CoCuSn4 (P4/mmm, No. 123) | PBEsol | phonon-limited resistivity at 300 K: 14.8 μΩ cm